harmonic transition-state theory on RPBE//rev-vdW-DF2 gives the W(OH)Cl₄* fragmentation step giving WCl₄* + OH* on an W(110) slab a log10(kf/s⁻¹) at 200 °C of 11.6, a log10(kf/s⁻¹) at 300 °C of 11.9, a log10(kf/s⁻¹) at 400 °C of 12.0 and a base-10 logarithm of the per-site reverse rate constant in s⁻¹ at 300 °C and unit coverages of 8.5.
harmonic transition-state theory on r2SCAN+rVV10//rev-vdW-DF2 gives the SiF* + H* -> HF* + Si* step on the Ru(0001) slab (remark: the same calculation in rev-vdW-DF2 missed its lab check on barriers) a log10 of the forward rate constant in site⁻¹ s⁻¹ at 200 °C and unit coverages of -13.9, a log10 of the forward rate constant in site⁻¹ s⁻¹ at 300 °C and unit coverages of -9.1, a log10 of the forward rate constant in site⁻¹ s⁻¹ at 400 °C and unit coverages of -5.7 and a base-10 logarithm of the per-site reverse rate constant in s⁻¹ at 300 °C and unit coverages of 9.2.
harmonic transition-state theory on r2SCAN+rVV10//rev-vdW-DF2 gives the reaction of adsorbed MoF₅ with adsorbed B to give adsorbed MoF₄ and adsorbed BF on Mo(110) pre-covered with 23.2 B atoms per nm² (1.12 nm² of surface per periodic cell) (remark: the same calculation in rev-vdW-DF2 missed its lab check on clean surfaces' barriers; a ligand has nearly left the adsorbed molecule; the barrier may be too high, as the path starts above the reactants' lowest state; only an estimate, as no saddle converged) a log10 of the forward rate constant in site⁻¹ s⁻¹ at 200 °C and unit coverages of -5.0, a log10 of the forward rate constant in site⁻¹ s⁻¹ at 300 °C and unit coverages of -1.8 and a log10 of the forward rate constant in site⁻¹ s⁻¹ at 400 °C and unit coverages of 0.4.
harmonic transition-state theory on rev-vdW-DF2 gives the reaction CH3C(C)CH3* → CH3C(C)CH2* + H* on Ir(111) (remark: this method missed its lab check on barriers) a log10(kf/s⁻¹) at 200 °C of 5.8, a log10(kf/s⁻¹) at 300 °C of 7.0, a log10(kf/s⁻¹) at 400 °C of 7.9 and a base-10 logarithm of the per-site reverse rate constant in s⁻¹ at 300 °C and unit coverages of 6.3.